First-principles data

Ge(100)-(2×1), with one OH and one H on each dimer, and every OH on the same side of the row, reaction O-H* + SiH(NMe2)3 → O-SiH(NMe2)2* + HNMe2 (first ligand exchange), 1.28 nm² cell | r²SCAN+rVV10 | product-state bond length of the newly formed Si–O bond: 1.65 Å